DFT results

| compound | symmetry | theory | lowest optical phonon at the zone centre (negative if imaginary) [cm⁻¹] |
|---|---|---|---|
| AlNiPdHf | P-6m2 | PET-OMat-S (machine-learned potential) | 91.92 |
| CaPtSn | P-62m | GGA-PBEsol | 70.50 |
| Ga₄Sr₃ | Immm | PET-OMat-S (machine-learned potential) | 55.17 |
| InAg₂Mg₈ | Imm2 | GGA-PBEsol | 28.21 |
| AlScGe | C2/m | PET-OMAD-S (machine-learned potential) | 105.8 |
| Co₃Fe₃Mn | R3m | MEAM (force field) | 52.29 |
| V₂RuBaO₈ | P-3m1 | MACE-MPA-0 (machine-learned potential) | 12.39 |
| Sc₃YMg₃ | P6₃/m | PET-OMAD-S (machine-learned potential) | 75.10 |
| Ti5GeSb2 | I4/mcm | PET-OMat-S (machine-learned potential) | 82.87 |
| Co₅Ir₂ | C2/m | MACE-MPA-0 (machine-learned potential) | 96.56 |
| Zn₇Ir₃ | C2/m | MACE-MPA-0 (machine-learned potential) | 58.22 |
| SnCoTcTi | F-43m | MACE-MPA-0 (machine-learned potential) | 206.3 |
| CsGeSbBr₆ | P312 | GGA-PBEsol | 14.24 |
| Ti₃Zr₂Si₄ | P2₁/c | MACE-MPA-0 (machine-learned potential) | 134.8 |
| Au₃Pd₂La₂ | C2/m | GGA-PBEsol | 56.36 |
| TiIr3 | P63/mmc | GGA-PBEsol | 99.84 |
| Ca6PdBi2 | P-62m | PET-OMat-S (machine-learned potential) | 50.54 |
| Sn₂Ni₃Sb | Cmcm | GGA-PBEsol | 81.94 |
| ZrHf₂Mg | P4mm | GGA-PBEsol | 95.24 |
| Co₂SrN₂ | I4/mcm | GGA-PBEsol | 81.15 |
| InCuTiMg | P4mm | PET-OMat-S (machine-learned potential) | 88.29 |
| In₂Au₂La | I4/mmm | MACE-MPA-0 (machine-learned potential) | 36.09 |
| La2Ni2O5 | P42/m | MACE-MPA-0 (machine-learned potential) | 58.15 |
| Ga₂Mg₄N | I4₁/amd | PET-OMAD-S (machine-learned potential) | 77.74 |
| Pd₈Nb | I4/mmm | SevenNet-l3i5 (machine-learned potential) | 102.3 |
| MoSiC2 | R3m | PET-MAD-S 1.6 (machine-learned potential) | 174.9 |
| SrRhAs | P63/mmc | PET-OMat-S (machine-learned potential) | 58.38 |
| Al₄Co₅W | P4/mmm | GGA-PBEsol | 86.82 |
| MoBaSbO₆ | P312 | GGA-PBEsol | 82.42 |
| GaZn₂LaGe | Imm2 | PET-MAD-S 1.6 (machine-learned potential) | 40.11 |
| Mo₃Nb | R-3m | PET-MAD-S 1.6 (machine-learned potential) | 131.9 |
| ScAu8Ga2 | P-1 | GGA-PBEsol | 42.66 |